DFT results

formula  symmetry  system  functional  remark  result
Au5PdSn6  P-3m1  -  GGA-PBEsol  -  electronic density of states near the Fermi level (within about 0.4 eV) 0.367 states/eV per atom
Ti2Si4C5  R-3m  -  r²SCAN+SOC  -  electronic density of states near the Fermi level (within about 0.4 eV) 0.223 states/eV per atom
Mg17La2  P63/mmc  -  GGA-PBE  -  electronic density of states near the Fermi level (within about 0.4 eV) 0.467 states/eV per atom
HfVO4  I-4m2  spins ferromagnetic  RPBE  doubtful  electronic density of states near the Fermi level (within about 0.4 eV) 0.435 states/eV per atom; spin polarization near EF 97.77 %
W2TiRuO8  Pm  -  GGA-PBE  -  electronic density of states near the Fermi level (within about 0.4 eV) 0.417 states/eV per atom
Ta3NbO8  P2/m  -  GGA-PBE  -  electronic density of states near the Fermi level (within about 0.4 eV) 0.420 states/eV per atom
MoTiSe3Te  P21/m  -1% uniaxial strain along [100]  LDA  -  electronic density of states near the Fermi level (within about 0.4 eV) 0.352 states/eV per atom; E_strain 0.849 meV/atom; tension-positive uniaxial stress -1.391 GPa
HfZr2WF12  R-3m  -  r²SCAN+SOC  -  electronic density of states near the Fermi level (within about 0.4 eV) 0.491 states/eV per atom
Te  C2/m  at 1 GPa  GGA-PBEsol  doubtful: the k-mesh, or the interpolation on it, may be too coarse  electronic density of states near the Fermi level (within about 0.4 eV) 0.448 states/eV per atom
ZrWMo2S8  Pmm2  -  GGA-PBEsol  doubtful: the average over energy may be far from the value at the Fermi level itself, and can even change the other way  electronic density of states near the Fermi level (within about 0.4 eV) 0.306 states/eV per atom
HfTaAl3C4  P-6m2  -  GGA-PBEsol  -  electronic density of states near the Fermi level (within about 0.4 eV) 0.134 states/eV per atom
Hf2Pt2SSe7  P3m1  -  PBE+D3(BJ)  -  electronic density of states near the Fermi level (within about 0.4 eV) 0.154 states/eV per atom
CdAl11  Amm2  -  r²SCAN  -  electronic density of states near the Fermi level (within about 0.4 eV) 0.355 states/eV per atom
W3MoS4Te4  Pm  +3% axial strain along [010] at fixed cross-section  PBE+D3(BJ)  -  electronic density of states near the Fermi level (within about 0.4 eV) 0.321 states/eV per atom; E_strain 9.152 meV/atom; tension-positive uniaxial stress 4.419 GPa
V3WSi8  Immm  -  GGA-PBE  -  electronic density of states near the Fermi level (within about 0.4 eV) 0.377 states/eV per atom
PbSiCSn  P3m1  -  MS2  -  electronic density of states near the Fermi level (within about 0.4 eV) 0.336 states/eV per atom